| Compound | Space group | Method | Remark | Result |
|---|---|---|---|---|
| TlCdMoF7 | Cmcm | r2SCAN+U | - | molybdenum site moment 1.15 Bohr magnetons |
| Na2CeTeO6 | R-3, No. 148 | r2SCAN + SOC | - | spin-splitting energy ΔE (VB) 0.00 meV; linear spin-splitting coefficient for holes 0.00 eV Å; conduction-band spin splitting Δ_c 0.00 meV; linear spin-splitting coefficient of the conduction band 0.00 eV Å |
| Cu2MnGaSe4 | I-4, No. 82 | r2SCAN meta-GGA | - | volume dependence of the magnetic moment, ∂ln m/∂ln V 0.50; inverse volume compressibility 65.3 GPa |
| Cu2InSn | Amm2, No. 38 | r2SCAN meta-GGA | - | calculated energy band gap 0.00 eV |
| KPbLaCl6 | P42nm, No. 102 | r2SCAN+rVV10 | - | average Bader charge of K 0.86 e; average Bader charge of Pb 1.38 e; average Bader charge of La 2.14 e; average Bader charge of Cl -0.73 e |
| BaCa5Mg6 | Cmmm | r2SCAN meta-GGA | - | plasma energy ħω_p 3.69 eV; root mean square (RMS) electron velocity on the Fermi surface 4.52 ×10⁵ m/s; λ × ρ_0 18.0 ×10⁻¹⁶ Ω m²; minimum unscreened plasma frequency 3.30 eV; maximum plasma energy ħω_p 4.05 eV; resistivity–mean free path product along the best axis 14.9 ×10⁻¹⁶ Ω m² |
| Y2PdZn5 | Cmcm | r2SCAN meta-GGA | - | spectral width of the hyperbolic regime 0.00 eV; average interband contribution to Im(ε) in the 800–2500 nm range 58 |
| LaSbO3 | R3m, No. 160 | r2SCAN meta-GGA | - | E above hull 122 meV atom⁻¹; E_coh 5.53 eV per atom; density ρ 4.95 g/cm³; energy of formation including the spin-orbit interaction -2.525 eV per atom |
| Mg2MnTi3S8 | R-3m, No. 166 | r2SCAN meta-GGA | metallic, and in good metals electrons carry most of the heat | bulk-to-shear modulus ratio 2.94; compressional wave velocity 6.22 km/s; transverse acoustic velocity 3.01 km/s; Debye velocity 3.38 km/s; θ_D 371 K; theoretical minimum κ_L 0.93 W m-1 K-1 |
| AgGe2AsS6 | C2/c, No. 15 | r2SCAN + SOC | - | spin-splitting energy ΔE (VB) 0.00 meV; linear spin-splitting coefficient for holes 0.00 eV Å; conduction-band spin splitting Δ_c 0.00 meV; linear spin-splitting coefficient of the conduction band 0.00 eV Å |
| Zr2Si2SeS | P4mm, No. 99 | r2SCAN meta-GGA | - | bulk modulus B 111 GPa |
| Sr2Ir2Al | Immm, No. 71 | r2SCAN meta-GGA | - | volume 22.7 Å³ per atom |
| K4TlPu3Se8 | R-3m | r2SCAN+rVV10 | - | net spin moment 0.90 Bohr magnetons per atom |
| YGa2BO6 | C2/c, No. 15 | r2SCAN meta-GGA | - | Bader volume averaged over Y sites 12.3 Å^3; Bader volume averaged over Ga sites 9.0 Å^3; Bader volume averaged over B sites 1.1 Å^3; Bader volume averaged over O sites 13.8 Å^3 |
| La(H2PO2)3·H2O | P-1, No. 2 | r2SCAN+rVV10 | - | calculated energy band gap 5.74 eV |
| MgIrGa3 | P21/m | r2SCAN meta-GGA | - | volume 16.9 Å³ per atom |